Calculated properties

Formula, Symmetry, Functional, Remark, Formation energy referenced to the I4mm phases of RuAg2O5 and RuAu2O5 [meV atom⁻¹]
Ru2AgAu3O10, Pmm2, rev-vdW-DF2, doubtful: the cell and its end members may not have kept one structure, -20.94